First-principles data

Compound & Case & Functional & Remark & Common logarithm of the net per-site reaction rate in s⁻¹ at 150 °C, competition from other reactions ignored & Common logarithm of the net per-site reaction rate in s⁻¹ at 250 °C, competition from other reactions ignored & Common logarithm of the net per-site reaction rate in s⁻¹ at 350 °C, competition from other reactions ignored \\
\hline
amorphous SiO$_{2}$ with 4.1 OH/nm² & reaction O-H* + Ru(EtCp)2 → O-Ru(EtCp)* + EtCpH (Ru(EtCp)2 = bis(ethylcyclopentadienyl)ruthenium) at a full inhibitor layer of tris(dimethylamino)(methyl)silane (bound by SiMe(NMe2)3 + H* → SiC5H15N2* + C2H7N; 1.4 per nm²), less one molecule per cell,, surface cell area 1.45 nm², p = 10 Pa & transition-state theory on rev-vdW-DF2//r2SCAN+rVV10 & not checked against measurements; one patch of a glass that a learned potential made; the product can fall back, so it assumes a further step that takes 1 s; the slab has a lower form; with estimated vibrations & -13.5 & -12.5 & -12.2 \\